Simulation summary

## TiNb2Ge6 (C222)
r2SCAN results
modulus of rigidity (G): 115 GPa
elastic modulus: 274 GPa
transverse contraction ratio: 0.19
theoretical density: 7.71 g/cm³
bulk modulus: 145 GPa
universal elastic anisotropy (AU): 0.10